First-principles data

Q: What does r2SCAN+rVV10 give for a free-standing (201) slab of antipolar orthorhombic (Pbca) Hf<sub>0.5</sub>Zr<sub>0.5</sub>O<sub>2</sub> with 8 cation layers (indexed on a 10.0 × 5.2 × 5.1 Å cell, Hf and Zr in alternate planes, with 6 H2O taken up on each face per 75 Å² cell) (remark: not checked against measurements; some molecules are loosely bound and turn easily; sensitive to the arrangement of H)?
A: The mean cation–O bond length for 3-coordinate O on the higher-vacuum-level side is 2.10 angstrom, the average Bader charge of 3-fold cation-coordinated oxygen at the higher-vacuum-level surface is -1.31 e, the mean d(cation–OH) for OH bonded to 1 cation on the face with higher E<sub>vac</sub> is 2.04 angstrom, the ⟨q<sub>Bader</sub>⟩ for OH coordinated by 1 cation on the higher-E<sub>vac</sub> surface is -0.68 e, the average bond length of 2-fold cation-coordinated OH at the termination with the higher vacuum level is 2.17 angstrom and the mean q<sub>Bader</sub> of OH bound to 2 cations (face with higher E<sub>vac</sub>) is -0.69 e.